DFT results

a 2-atom Pt cluster on bare Si(100), with buckled dimers (p(2×2)), lowest form found, including any reaction with the surface; rev-vdW-DF2 (remark: the same calculation in r2SCAN+rVV10 missed its lab check; an atom lies within the surface; it reacts with the surface, and a lower structure may well be missing; the program warned about an electronic state); binding energy per atom relative to free atoms (positive = bound): 6.20 eV
cluster of 6 Sb atoms on a single layer of 1T-PtSe2, most favorable adsorption geometry found, cluster unreacted with the surface; HSE06+D3(BJ)//r2SCAN+rVV10 (remark: the same calculation in r2SCAN+rVV10 missed its lab check); binding energy per atom relative to free atoms (positive = bound): 2.57 eV; dissociation energy into adsorbed 4-atom and 2-atom clusters: 1.39 eV